With rev-vdW-DF2, we obtain for LiAs₁₅F₇₉B (space group #156) a magnetic moment of 0.00 μB per atom. Calculations on the (0001) surface of HfTaAuN (space group P-3m1) with r²SCAN (remark: on (0001), next to Au) yield a barrier to splitting gaseous H2O in r2SCAN of 1.15 eV, a barrier to splitting adsorbed H2O in r2SCAN of 1.45 eV, a transition-state energy for splitting H2O in r2SCAN of 1.15 eV and an energy of H2O's fragments side by side in r2SCAN of 0.53 eV. With r²SCAN+rVV10, we obtain for BiPb₂Te₃I (space group #160) a bulk modulus of 26 GPa. Calculations on Ta3WNS (space group P4mm) with r²SCAN+rVV10 yield a theoretical band gap of 0.00 eV. Calculations on Ti₂MgN₃ (space group #12) with r²SCAN yield a density of 4.68 g/cm³, an energy above competing phases of -1 meV/atom, a cohesive energy of 5.94 eV/atom and a states at Fermi level of 0.29 per eV per atom. Calculations on Pb2Bi23MnThTeSe18S3 (space group P1) with r²SCAN+rVV10 yield a volume of 30.4 Å³ per atom. With r²SCAN, we obtain for SnRu₄Hf₂Ge (space group #123) a bulk modulus of 224 GPa. With r²SCAN, we obtain for Pd₄Ni₅ (space group #12) a density of 10.35 g/cm³, an energy above competing phases of 46 meV/atom, a cohesive energy of 4.38 eV/atom and a states at Fermi level of 0.78 per eV per atom.